Computed values

HSE06 predicts that HgMnSe2 (R-3m) has a calculated E_gap of 0.00 eV.

HSE06 predicts that a (10-11) film of VB2 (about 8 Å thick) has a calculated E_gap of 0.00 eV.

r2SCAN gives MgRuGa (Amm2) a calculated E_gap of 0.00 eV.

HSEsol predicts that the GaScY(100) surface (P4/nmm) (10.6 Å thick film) has a calculated E_gap of 0.00 eV.

HSE06 gives NiTeO4 (Imma) (remark: not the ground state) a calculated E_gap of 2.84 eV.

r2SCAN predicts that the Zn2PdBa(11-20) surface (R3m) (8.8 Å thick film) has a calculated E_gap of 0.00 eV.

MGGAC gives the (10-10) surface of La3RhIn3Sn2 (P-62m) (19.9 Å film) a calculated E_gap of 0.00 eV.

HSE06 predicts that the In6P2As3Sb(110) surface (P2/m) (3.4 Å thick film) has a calculated E_gap of 0.25 eV.

WC predicts that Sn5Te6 (C2/m) has a calculated E_gap of 0.00 eV.

HSE06 gives a (010)-cut slab of ordered InP0.4Sb0.6 (~9 Å thick, indexed on the ordered crystal's axes, outermost In replaced by Ga) a calculated E_gap of 0.00 eV.

HSE06 gives the (11-20) surface of TiTaNb2C3 (R3m) (4.7 Å film) a calculated E_gap of 0.00 eV.

HSE06 gives the (010) surface of Ca2Ir2InSn3 (Cm) (8.7 Å film) a calculated E_gap of 0.00 eV.